Q: What does transition-state theory on optB88-vdW//r²SCAN+rVV10 give for dicarbonyl(methylcyclopentadienyl)(nitrosyl)molybdenum adsorbed on clean C54-TiSi2(001) surface (slab cell with a surface area of 1.57 nm²) (remark: not checked against measurements; the adsorbed molecule has a nearly broken bond; the slab has a lower form)?
A: The Arrhenius parameter Ea of molecular desorption at 250 °C is 4.20 eV, the log10 of the rate coefficient for molecular desorption in s⁻¹ at 150 °C is -27.9, the log10 of the rate coefficient for molecular desorption in s⁻¹ at 250 °C is -18.3, the log10 of the rate coefficient for molecular desorption in s⁻¹ at 350 °C is -11.8 and the log10 of the rate coefficient for molecular desorption in s⁻¹ at 450 °C is -7.2.